1. Li2HgSiS3Se [Cm]: HSE06 calculated minimum direct band gap 2.873 eV
2. Au2AsPO8 [C2]: DD-r2SCANH calculated minimum direct band gap 4.670 eV
3. Cs2BaCl2Br2 [I4/mmm]: rSCAN calculated minimum direct band gap 4.851 eV
4. ZnSnBr6 [R-3]: HSE06 calculated minimum direct band gap 1.833 eV